Calculated properties

With r2SCAN, we obtain for Ba3CaTb8Pd4O20 (space group I4) a cell volume per atom of 14 Å³/atom.

Calculations on ScZrV2Si2 (space group P4mm) with r2SCAN yield a cell volume per atom of 16 Å³/atom.